Computed values

| Compound | Symmetry | Case | Method | Static permittivity |
|---|---|---|---|---|
| KH₂N | No. 11 | - | AM05 | 14.5 |
| ZnAgCl₃ | No. 162 | - | GGA-PBEsol | 9.0 |
| Ba₆ZrSe₅S₃ | No. 42 | - | GGA-PBEsol | 14.7 |
| Rb₃TeH | No. 221 | - | DFT-LDA | 10.6 |
| K₂BeGeTe₄ | No. 82 | +1% isotropic strain within the (001) plane | GGA-PBEsol | 14.5 |
| Ga4AlP5 | I-4 | - | GGA-PBEsol | 12.2 |
| Rb₂HgSiSe₄ | No. 121 | - | GGA-PBEsol | 10.2 |
| KHfF₅ | No. 71 | - | GGA-PBEsol | 7.4 |